Simulation summary

Pd(IO3)2 (space group Pbca) by SCAN => theoretical band-gap energy 1.44 eV
cadmium(II) chloride (space group R-3m) by optB88-vdW => a 3.867 Å, lattice parameter c 17.469 Å; vs experimental value: a = 3.854, c = 17.46 Å (hexagonal)